Computed values

crystal; space group; method; calculated bandgap energy [eV]; experiment
SnZrO3; R-3; G0W0 with spin-orbit coupling; 3.91; -
TaBi3O7; C222_1; HSE06; 3.42; -
Co2YSi4; R-3m; r2SCAN; 0.00; -
strontium boroarsenate; P3_1; DD-RSH-CAM with spin-orbit coupling; 8.22; -
Zn2InTi2TaO10; Pbcm; r²SCANh; 3.63; -
In2Mg3Cl8; R-3m; HSE06; 4.09; -
Al2PI3; I-42d; HSE06; 2.85; -
silver orthothioantimonite; P2_12_12_1; HSE06; 2.13; Ag3SbS3 (R3c): band gap = 1.9 eV (approximate)
Mo3ZrO8; P3m1; HSE06; 1.80; -
CuSbP2; I-42d; r²SCAN+rVV10; 0.00; -
Pd2Rb; Fd-3m; r2SCAN; 0.00; -
Zr7Sc14Ba4C14; P-3; r2SCAN; 0.00; -